1. B2 ZrRu [Pm-3m], r2SCAN structure: HSE06 + Boltzmann transport with a constant relaxation time (remark: the same calculation in r2SCAN missed its lab check on Hall coefficients for a constant mean free path) low-field Hall coefficient R_0 at T = 295 K 4.80 ×10⁻¹⁰ m³/C